formula, system, theory, remark, F 1s CLS w.r.t. the C-bound F site of gas-phase H(hfac) (heavy-neighbour distance 1.35 Å) [eV]
bare anatase-phase TiO2 (101) substrate, "F atom (in C5HF6O2; bonded to C; one of 6 alike) of reacted hexafluoroacetylacetone (enol) (split into C5HF6O2 (on Ti) and H (on O)), areal coverage of 0.86 per square nanometer", HSE06 ΔSCF on r²SCAN+rVV10 geometries, not checked against measurements; other products may be lower, -1.00